Simulation summary

PbCsH in P2$_{1}$/m
functional: PBEsol
density ρ: 5.520 g/cm^3
⟨d$_{NN}$⟩: 2.242 Å
cell parameter a: 5.779 Å
b lattice parameter: 4.903 Å
c-axis length: 7.762 Å
∠(a, c) of the conventional cell: 111.0 °

Co$_{2}$TiGe in P4/mmm
functional: r2SCAN
density ρ: 8.040 g/cm^3
⟨d$_{NN}$⟩: 2.517 Å